First-principles data

* Fe₂AsI (P4mm), freestanding sheet, 3 layers thick: rev-vdW-DF2 mean NN distance 2.482 angstrom, out-of-plane distance between the outermost atoms 15.92 angstrom, average spacing between neighboring layers 6.140 angstrom
* (112̄0)-oriented CuZnS₂ surface (P3m1), t_film = 3.7 Å: DFT-PBEsol mean NN distance 2.167 angstrom, geometric slab thickness excluding atomic radii 2.637 angstrom, minimum interatomic distance 2.131 angstrom
* (112̄0)-oriented Zn₂PI surface (P3m1), t_film = 4.0 Å: DFT-PBEsol mean NN distance 2.340 angstrom, geometric slab thickness excluding atomic radii 2.744 angstrom, minimum interatomic distance 2.244 angstrom
* (100)-oriented tetragonal YC₂ surface, t_film = 5.4 Å: DFT-r2SCAN mean NN distance 1.685 angstrom, geometric slab thickness excluding atomic radii 3.848 angstrom, minimum interatomic distance 1.268 angstrom
* (112̄0)-oriented BeGeAs₂ surface (R3m), t_film = 7.6 Å: DFT-PBEsol mean NN distance 2.271 angstrom, geometric slab thickness excluding atomic radii 6.251 angstrom, minimum interatomic distance 2.177 angstrom
* rutile MgF2 (P42/mnm), (110) surface, 9.8 Å film: DFT-PBEsol mean NN distance 1.952 angstrom, geometric slab thickness excluding atomic radii 9.118 angstrom, minimum interatomic distance 1.904 angstrom
* In3PAsSb (Cm), (010) surface, 4.4 Å film: DFT-PBEsol mean NN distance 2.565 angstrom, geometric slab thickness excluding atomic radii 3.250 angstrom, minimum interatomic distance 2.488 angstrom
* LiCdPtSn (F-43m), (110) surface, 9.2 Å film: DFT-r2SCAN mean NN distance 2.769 angstrom, geometric slab thickness excluding atomic radii 8.377 angstrom, minimum interatomic distance 2.657 angstrom
* (101̄0)-oriented hexagonal ZnTe surface (P6₃mc), t_film = 3.7 Å: DFT-PBEsol mean NN distance 2.564 angstrom, geometric slab thickness excluding atomic radii 1.871 angstrom, minimum interatomic distance 2.564 angstrom
* CoSBr (Pmmn), freestanding sheet, 2 layers thick: rVV10 mean NN distance 2.319 angstrom, out-of-plane distance between the outermost atoms 13.34 angstrom, average spacing between neighboring layers 7.859 angstrom
* (110)-oriented EuO surface (Fm3̄m), t_film = 8.8 Å: DFT-PBEsol mean NN distance 2.379 angstrom, geometric slab thickness excluding atomic radii 7.066 angstrom, minimum interatomic distance 2.287 angstrom
* CoNiGeSi, slab model of the (001) surface, thickness t ≈ 9 Å (ordered-cell indices), Pt substitution at the outermost Co sites: DFT-PBEsol mean NN distance 2.355 angstrom, out-of-plane distance between the outermost atoms 8.376 angstrom, separation between a replacement atom and the closest atom in the rest of the thin film 2.337 angstrom
* SnBi, slab model of the (100) surface, ~9 Å thick, outermost Sn replaced by Ge: DFT-PBE mean NN distance 3.077 angstrom, out-of-plane distance between the outermost atoms 6.032 angstrom, separation between a replacement atom and the closest atom in the rest of the thin film 3.031 angstrom
* (110)-oriented LaAu surface (Pm3̄m), t_film = 10.5 Å: DFT-PBEsol mean NN distance 3.057 angstrom, geometric slab thickness excluding atomic radii 8.069 angstrom, minimum interatomic distance 3.043 angstrom
* zinc-blende AlAs (F-43m), (110) surface, 8.1 Å film: DFT-r2SCAN mean NN distance 2.429 angstrom, geometric slab thickness excluding atomic radii 6.474 angstrom, minimum interatomic distance 2.419 angstrom
* (100)-oriented CoAl₆ surface (C2/m), t_film = 8.6 Å: DFT-PBE mean NN distance 2.483 angstrom, geometric slab thickness excluding atomic radii 7.614 angstrom, minimum interatomic distance 2.397 angstrom
* NbWS4 (Cm), sheet, 2 layers: PBE+D3(BJ) mean NN distance 2.419 angstrom, out-of-plane distance between the outermost atoms 9.081 angstrom, average spacing between neighboring layers 5.919 angstrom
* (112̄0)-oriented Cd₅STe₄ surface (R3m), t_film = 9.0 Å: DFT-PBEsol mean NN distance 2.687 angstrom, geometric slab thickness excluding atomic radii 7.499 angstrom, minimum interatomic distance 2.470 angstrom
* (112̄0)-oriented In₂AsSb surface (P3m1), t_film = 9.1 Å: DFT-PBE mean NN distance 2.706 angstrom, geometric slab thickness excluding atomic radii 7.684 angstrom, minimum interatomic distance 2.636 angstrom
* (112̄0)-oriented MgSnN₂ surface (R3m), t_film = 6.8 Å: DFT-PBEsol mean NN distance 2.011 angstrom, geometric slab thickness excluding atomic radii 5.303 angstrom, minimum interatomic distance 1.943 angstrom
* (001)-oriented HfTiN₂ surface (Pmmn), t_film = 6.2 Å: DFT-PBE mean NN distance 2.117 angstrom, geometric slab thickness excluding atomic radii 4.431 angstrom, minimum interatomic distance 2.113 angstrom
* (001)-oriented AgTaS₃ surface (Pnma), t_film = 18.4 Å: DFT-PBEsol mean NN distance 2.364 angstrom, geometric slab thickness excluding atomic radii 16.40 angstrom, minimum interatomic distance 2.240 angstrom
* WMoSi4 (Cmme), (110) surface, 3.9 Å film: DFT-PBEsol mean NN distance 2.400 angstrom, geometric slab thickness excluding atomic radii 3.881 angstrom, minimum interatomic distance 2.342 angstrom
* (110)-oriented PbGe surface (F4̄3m), t_film = 6.8 Å: DFT-PBE mean NN distance 2.794 angstrom, geometric slab thickness excluding atomic radii 5.292 angstrom, minimum interatomic distance 2.783 angstrom